Calculated properties

r2SCAN molecular dynamics run on monoclinic HfO₂(1̄11), initially bare, with O replaced by 2 F at 3.1 per nm², recoil ejection of HfF from the surface, 16.55 eV recoil along the outward surface normal applied to HfF as a unit, bridging ligands included, 4 Hf-O, 2 Hf-F and 1 F-Hf surface bonds, Hf 1.78 Å beneath the topmost atom, 1.31 nm² supercell, T = 0 K, single MD trajectory, fragment taken as the kicked atoms with any ligands carried along, less any that detached (remark: may be off, as the trajectory didn't conserve energy well) finished: rise of the departing fragment at 14.38 fs = 0.56 Å, rise of the departing fragment at 26.82 fs = 1.00 Å, rise of the departing fragment at 43.66 fs = 1.51 Å, rise of the departing fragment at 63.08 fs = 2.00 Å, rise of the departing fragment at 88.12 fs = 2.52 Å, rise of the departing fragment at 116.91 fs = 3.03 Å